Computed values

We ran r2SCAN+rVV10//rev-vdW-DF2 on the reaction Ru(acac)(CO)2* → Ru(acac)(CO)* + CO* on Ru(10-15) (acac: acetylacetonate) (remark: the same calculation in rev-vdW-DF2 missed its lab check; the barrier may be too low, as DFT didn't follow the whole path) and found that its activation barrier from the adsorbed reactant is 0.21 eV.
We ran RPBE//rev-vdW-DF2 on the reaction Mo(C6H6)* → Mo* + C6H6* on Mo(110) precovered with 4.5 CN per nm² (supercell area of 1.12 nm²) (remark: the layer rearranges into a higher form than its reference, and a lower one may exist; only an estimate, as no saddle converged) and found that its activation barrier from the adsorbed reactant is 2.84 eV and its reverse activation barrier from the separately adsorbed products is 1.69 eV.